Calculations on a Sc-for-Ta substitution (next to 2 Mo, 2 Ta and 4 W) in Ta3W3Mo2 (Amm2, no. 38) (on 1 of 12 sublattice sites) with r²SCAN yield a density of states within about 0.4 eV of the Fermi level of 0.651 states/eV per atom.
With rev-vdW-DF2, we obtain for a Bi-for-S substitution (next to 2 Sc and 1 Ta) in ScTaS4 (P2/m, no. 10) (on 1 of 16 sublattice sites) a density of states within about 0.4 eV of the Fermi level of 0.315 states/eV per atom.
Calculations on Mg substituting for Al (site 1 of 3) in GaAl5As4Sb2 (P2) (1 in 10) with PET-OMAD-S (machine-learned potential) yield a substitution energy of 0.33 eV.
With GGA-PBEsol, we obtain for a V4Mo5(110) slab (I4/mmm, no. 139) (film thickness 12.9 Å) a work function of 4.69 eV.